First-principles data

zinc-blende GaAs (F-43m), As on Ga's site next to interstitial H, charge 0, spin 1/2, about C3v symmetry, nucleus: H with 1 As at 1.56 Å, part of the defect, 2.83 Å from the atom with the most spin
functional: HSE06
remark: this charge is never the stable one
principal ¹H hyperfine value (smallest in size): -7.15 MHz
principal ¹H hyperfine value (middle in size): -9.16 MHz
principal ¹H hyperfine value (largest in size): -9.16 MHz